compound  space group  system  method  remark  result
α-cristobalite SiO2  P41212  H substituting for O, 1 in 32  optB86b-vdW  -  total magnetization of the cell 1 μ_B; maximum local spin moment 0.275 μ_B
CaO6PdSe  P312, #149  neutral interstitial hydrogen (H_i), 27-atom simulation cell  PBEsol  -  total magnetization of the cell 1 μ_B; maximum local spin moment 0.515 μ_B
Mg3MnO4  Cmmm, #65  neutral magnesium vacancy (V_Mg) (site 2 of 2), 32-atom simulation cell  PBEsol  -  total magnetization of the cell 0.000 μ_B; maximum local spin moment 4.069 μ_B
cesium magnesium tribromide  P6_3/mmc, #194  neutral interstitial bromine (Br_i), 30-atom simulation cell  LDA  -  total magnetization of the cell 1 μ_B; maximum local spin moment 0.330 μ_B
Cs2CdNiF6  Fm-3m  Ga substituting for Cd, 1 in 4  r²SCAN  not the ground state  total magnetization of the cell 7 μ_B; maximum local spin moment 1.751 μ_B
beta-cadmium oxalate  -  carbon-site phosphorus (P_C), 1/8 substitution  SCAN+rVV10  -  total magnetization of the cell 1 μ_B; maximum local spin moment 0.240 μ_B
niobium subcarbide  P-3m1, #164  niobium-site manganese (Mn_Nb), 1/18 substitution  PBEsol  doubtful  total magnetization of the cell 1.086 μ_B
Cs2CoS2F  P-3m1  neutral S vacancy, 24-atom cell  r²SCAN  doubtful  total magnetization of the cell 2 μ_B; maximum local spin moment 0.770 μ_B
MgTe3Zn2  Cmc2_1, #36  neutral zinc vacancy (V_Zn) (site 1 of 2), 24-atom simulation cell  PBEsol  doubtful: it relaxed to a cell whose proportions differ from the given one's by over 8%  total magnetization of the cell 0.273 μ_B; maximum local spin moment 0.044 μ_B
BaFe2O8P2  R-3, #148  phosphorus-site antimony (Sb_P), 1/8 substitution  vdW-DF-cx  -  total magnetization of the cell 32 μ_B; maximum local spin moment 3.580 μ_B
In5GaSe3S3  P3m1  Si substituting for Ga, 1 in 4  SOGGA  doubtful: the moment doesn't fit the electron count, so bands are partly filled on this k-mesh  total magnetization of the cell 0.743 μ_B; maximum local spin moment 0.055 μ_B
Mg3Pb4S3Se4  Cm, #8  selenium-site arsenic (As_Se) (site 4 of 4), 1/12 substitution  r2SCAN+rVV10  doubtful: the moment doesn't fit the electron count, so bands are partly filled on this k-mesh  total magnetization of the cell 0.556 μ_B; maximum local spin moment 0.121 μ_B
ordered WS0.25Te1.75  P3m1, #156  tellurium-site arsenic (As_Te) (site 1 of 7), 1/28 substitution  CAM-B3LYP  doubtful  total magnetization of the cell 0.500 μ_B; maximum local spin moment 0.101 μ_B
scheelite lutetium orthovanadate  -  lutetium-site tantalum (Ta_Lu), 1/4 substitution  HLE17  doubtful  total magnetization of the cell 0.000 μ_B; maximum local spin moment 1.024 μ_B
GaO2PS2  P1, #1  sulfur-site antimony (Sb_S) (site 1 of 2), 1/12 substitution  r2SCAN+rVV10  -  total magnetization of the cell 1 μ_B; maximum local spin moment 0.325 μ_B
CN4Si2  Aea2, #41  silicon-site manganese (Mn_Si), with 25% manganese  AK13  -  total magnetization of the cell 3 μ_B; maximum local spin moment 3.017 μ_B
CaI6Mn2  C2/m, #12  -  HSE06  -  total magnetization of the cell 30 μ_B; maximum local spin moment 4.707 μ_B
alpha-silver gallium oxide  -  gallium-site iron (Fe_Ga), 1/13 substitution  PBEsol  -  total magnetization of the cell 5 μ_B; maximum local spin moment 3.882 μ_B
Bi3SbSe3Te3  Cm, #8  bismuth-site lead (Pb_Bi) (site 2 of 3), 1/9 substitution  r2SCAN+rVV10  doubtful: the moment doesn't fit the electron count, so bands are partly filled on this k-mesh  total magnetization of the cell 0.556 μ_B; maximum local spin moment 0.075 μ_B
WCl4  C2/m  Te substituting for Cl (site 1 of 3), 1 in 24  rVV10  -  total magnetization of the cell 1 μ_B; maximum local spin moment 0.239 μ_B
V3Al  Pm-3n  Ti substituting for Al, 1 in 8  r²SCAN  doubtful  total magnetization of the cell 11.73 μ_B
CrSi2  Fddd  neutral Cr-on-Si antisite, 36-atom cell  N12  -  total magnetization of the cell 2.038 μ_B; maximum local spin moment 1.741 μ_B
Mg3VO4  Cmmm  Cr substituting for V, 1 in 4  EV93  -  total magnetization of the cell 1 μ_B; maximum local spin moment 3.539 μ_B
GePdS2Se  C2/m, #12  sulfur-site phosphorus (P_S) (2-fold site), 1/12 substitution  PBEsol  -  total magnetization of the cell 1 μ_B; maximum local spin moment 0.728 μ_B